According to r2SCAN+rVV10, cubic Cs4Pa3Se12U (space group Im-3m) has a mean Bader atomic volume of cesium of 37.1 Å^3, a mean Bader atomic volume of protactinium of 19.9 Å^3, a mean Bader atomic volume of uranium of 19.7 Å^3 and a mean Bader atomic volume of selenium of 36.0 Å^3.
According to r2SCAN+rVV10, Eu3Al2As4 (space group C2/c) has a mean Bader atomic volume of europium of 21.5 Å^3, a mean Bader atomic volume of aluminum of 7.6 Å^3 and a mean Bader atomic volume of arsenic of 37.0 Å^3.
At the r2SCAN+rVV10 level, orthorhombic LiRb2Te4V (space group Fddd) shows a mean Bader atomic volume of rubidium of 30.1 Å^3, a mean Bader atomic volume of lithium of 3.9 Å^3, a mean Bader atomic volume of vanadium of 12.7 Å^3 and a mean Bader atomic volume of tellurium of 52.8 Å^3.
According to r²SCAN, NaLiSeO4 (space group I-4) has a mean Bader atomic volume of sodium of 9.3 Å^3, a mean Bader atomic volume of lithium of 3.2 Å^3, a mean Bader atomic volume of selenium of 8.3 Å^3 and a mean Bader atomic volume of oxygen of 19.4 Å^3.
According to r²SCAN, orthorhombic MoSnTi2 (space group Cmcm) has a mean Bader atomic volume of titanium of 11.2 Å^3, a mean Bader atomic volume of molybdenum of 21.5 Å^3 and a mean Bader atomic volume of tin of 24.6 Å^3.
At the r²SCAN level, orthorhombic AlCa2Ir2 (space group Immm) shows a mean Bader atomic volume of calcium of 13.5 Å^3, a mean Bader atomic volume of iridium of 32.5 Å^3 and a mean Bader atomic volume of aluminum of 10.1 Å^3.
According to r²SCAN, trigonal O2SSm2 (space group P-3m1) has a mean Bader atomic volume of samarium of 16.1 Å^3, a mean Bader atomic volume of oxygen of 14.5 Å^3 and a mean Bader atomic volume of sulfur of 27.5 Å^3.
At the r²SCAN level, cubic AgBiPd2 (space group Fm-3m) shows a mean Bader atomic volume of palladium of 17.7 Å^3, a mean Bader atomic volume of silver of 16.8 Å^3 and a mean Bader atomic volume of bismuth of 20.5 Å^3.
At the r²SCAN level, SrMnIrSi2 (space group I-4m2) shows a mean Bader atomic volume of strontium of 16.8 Å^3, a mean Bader atomic volume of manganese of 12.8 Å^3, a mean Bader atomic volume of iridium of 24.3 Å^3 and a mean Bader atomic volume of silicon of 17.5 Å^3.
According to r²SCAN, hexagonal B3Ir2 (space group P63/mmc) has a mean Bader atomic volume of iridium of 15.7 Å^3 and a mean Bader atomic volume of boron of 6.5 Å^3.
According to r²SCAN, Mg7Rh3 (space group C2/m) has a mean Bader atomic volume of magnesium of 6.7 Å^3 and a mean Bader atomic volume of rhodium of 41.3 Å^3.
At the r²SCAN level, Y4Sc3 (space group R-3) shows a mean Bader atomic volume of yttrium of 26.8 Å^3 and a mean Bader atomic volume of scandium of 33.3 Å^3.
According to r²SCAN, Heusler LuNi2Sn has a mean Bader atomic volume of lutetium of 13.3 Å^3, a mean Bader atomic volume of nickel of 15.1 Å^3 and a mean Bader atomic volume of tin of 20.2 Å^3.
At the r²SCAN level, triclinic O4Rb4Ti (space group P-1) shows a mean Bader atomic volume of rubidium of 26.3 Å^3, a mean Bader atomic volume of titanium of 8.7 Å^3 and a mean Bader atomic volume of oxygen of 19.4 Å^3.
According to r²SCAN, ScHfCu4 (space group F-43m) has a mean Bader atomic volume of scandium of 11.0 Å^3, a mean Bader atomic volume of hafnium of 15.9 Å^3 and a mean Bader atomic volume of copper of 15.3 Å^3.
At the r²SCAN level, monoclinic GeSb7Zr4 (space group Pm) shows a mean Bader atomic volume of zirconium of 15.6 Å^3, a mean Bader atomic volume of germanium of 21.5 Å^3 and a mean Bader atomic volume of antimony of 28.3 Å^3.
At the r²SCAN level, orthorhombic AuYZn2 (space group Cmcm) shows a mean Bader atomic volume of yttrium of 15.8 Å^3, a mean Bader atomic volume of gold of 25.8 Å^3 and a mean Bader atomic volume of zinc of 16.8 Å^3.
At the r²SCAN level, Ba2ScMg3Sn4 (space group P-4m2) shows a mean Bader atomic volume of barium of 30.3 Å^3, a mean Bader atomic volume of scandium of 15.2 Å^3, a mean Bader atomic volume of magnesium of 8.5 Å^3 and a mean Bader atomic volume of tin of 49.2 Å^3.
According to r2SCAN+U, tetragonal Rb2CuCl4·2H2O (space group P42/mnm) has a mean Bader atomic volume of rubidium of 26.7 Å^3, a mean Bader atomic volume of copper of 10.9 Å^3, a mean Bader atomic volume of oxygen of 17.4 Å^3, a mean Bader atomic volume of hydrogen of 1.9 Å^3 and a mean Bader atomic volume of chlorine of 31.5 Å^3.
At the r²SCAN level, tetragonal Cs2F6Ru (space group I4/mmm) shows a mean Bader atomic volume of cesium of 34.9 Å^3, a mean Bader atomic volume of ruthenium of 10.3 Å^3 and a mean Bader atomic volume of fluorine of 16.0 Å^3.
According to r²SCAN, trigonal Al3Ca3O14Si2Ta (space group P321) has a mean Bader atomic volume of calcium of 12.3 Å^3, a mean Bader atomic volume of aluminum of 3.5 Å^3, a mean Bader atomic volume of tantalum of 8.8 Å^3, a mean Bader atomic volume of silicon of 2.8 Å^3 and a mean Bader atomic volume of oxygen of 15.1 Å^3.
According to r²SCAN, orthorhombic PdSeY2 (space group Cmcm) has a mean Bader atomic volume of yttrium of 16.2 Å^3, a mean Bader atomic volume of palladium of 29.9 Å^3 and a mean Bader atomic volume of selenium of 31.1 Å^3.
At the r2SCAN+rVV10 level, CsTbCdSe3 (space group Cmcm) shows a mean Bader atomic volume of cesium of 37.9 Å^3, a mean Bader atomic volume of terbium of 17.0 Å^3, a mean Bader atomic volume of cadmium of 19.9 Å^3 and a mean Bader atomic volume of selenium of 37.3 Å^3.
At the r2SCAN+rVV10 level, NaAu(CN3S2)2·3H2O (space group P-1) shows a mean Bader atomic volume of sodium of 8.6 Å^3, a mean Bader atomic volume of gold of 25.7 Å^3, a mean Bader atomic volume of carbon of 8.4 Å^3, a mean Bader atomic volume of oxygen of 20.3 Å^3, a mean Bader atomic volume of nitrogen of 13.7 Å^3 and a mean Bader atomic volume of hydrogen of 2.3 Å^3.